DFT results

Li + I system (two neutral atoms in free space), most stable electronic state found, E = 0 for the dissociated atoms | scalar-relativistic PBE0 (remark: not checked against measurements) | V(r = 0.8 Å): 88.31 eV | V(r = 0.9 Å): 57.53 eV | V(r = 1 Å): 38.79 eV | V(r = 1.1 Å): 26.72 eV | V(r = 1.2 Å): 18.34 eV | V(r = 1.3 Å): 12.19 eV
Mg + Se system (two neutral atoms in free space), most stable electronic state found, E = 0 for the dissociated atoms | scalar-relativistic Hartree-Fock (remark: not checked against measurements) | V(r = 1.8 Å): 2.332 eV | V(r = 2 Å): 0.323 eV | V(r = 2.2 Å): -0.802 eV